Calculated properties

Si-O bond-breaking step for hydrogen silsesquioxane (cluster model SiH(OSiH₃)₂-OSiH₃) reacting with HF in water, 3 extra explicit H2O, [etchant] = 1 M, associative pathway / ωB97M-V/SMD//B3LYP-D4 (remark: this method missed its lab check; in ωB97M-V/SMD it lies below a neighboring minimum, so is no barrier from that side) / Gibbs energy of the second transition state relative to the separated reactants (H transfer, 25 °C): 46.1 kJ/mol
amorphous In-Ga-Zn oxide (In:Ga:Zn = 3:1:2), O atom (bonded to 1 In, 1 Ga and 1 Zn; 3.33 Å from the defect) at interstitial H (charge -1; as H on metal; nearest metals Zn at 1.7 Å, In at 2.0 Å, Ga at 2.9 Å, Zn at 2.9 Å and Zn at 3.2 Å) / r2SCAN (remark: not checked against measurements; a learned potential made the glass; usually not the lowest form at this charge; without the cell's charged background, about 0.2 eV higher per unit of positive charge; with the core hole its sign may differ) / initial-state O 1s binding-energy shift (relative to its element's mean in the defect-free film): 0.05 eV / initial-state O 1s binding-energy shift (relative to the same atom without the defect): 0.13 eV